{"compound": "tetragonal LaY", "space_group": "No. 123", "method": "GGA-PBEsol", "calculated density [g/cc]": 5.765, "avg. NN distance rNN [Å]": 3.567, "mean nearest-neighbour (NN) distance of lanthanum for a coordination number of 12 [Å]": 3.595, "mean nearest-neighbour (NN) distance of yttrium for a coordination number of 12 [Å]": 3.595}
{"compound": "tetragonal Mg₂Na₂PSb", "space_group": "No. 99", "method": "M06", "calculated Eg^dir [eV]": 2.529}
{"compound": "TiAgCu4", "space_group": "F-43m", "method": "TM", "density of electronic states g(E) within roughly 0.2 eV on either side of the Fermi level [states/eV per atom]": 0.683}
{"compound": "monoclinic AuSe₄W", "space_group": "No. 10", "method": "r²SCAN", "formation energy from the elements [eV atom⁻¹]": -0.15}
{"compound": "SiAs", "space_group": "I4mm", "method": "HSE06", "remark": "without LO-TO splitting", "highest phonon wavenumber at q = 0 (without LO–TO splitting) [cm-1]": 356}
{"compound": "trigonal As₂MgO₆", "space_group": "No. 162", "system": "-2.4% [112̄0] uniaxial strain", "method": "LDA", "average volume per atom [Å3/atom]": 9.9}
{"compound": "monoclinic In₂SSe₂", "space_group": "No. 12", "method": "r2SCAN+D3(BJ)", "direction-averaged hole mass mh (harmonic mean) [m_e]": 0.638}
{"compound": "monoclinic Ag₅F₂H₃", "space_group": "No. 12", "method": "GGA-PBEsol", "formation energy from the elements [eV atom⁻¹]": -0.27}